rev-vdW-DF2//r²SCAN+rVV10 gives the reaction S-H* + AlMe3 → S-AlMe2* + CH4 (first ligand exchange) on mixed SH- and H-terminated Ge(100)-(2×1), one of each on every dimer, SH all on one side of the dimer row (1.28 nm² cell) (remark: not checked against measurements) an adsorption energy before reaction (negative if bound) of -0.72 eV, a reaction energy (from the separated reactants to the separated products) of -1.97 eV, a reaction energy (from the separated reactants to the separated products, at the best site found) of -2.03 eV, a reaction energy (from the separated reactants to the adsorbed products, before desorption) of -2.12 eV and a desorption energy of the gaseous product of 0.15 eV.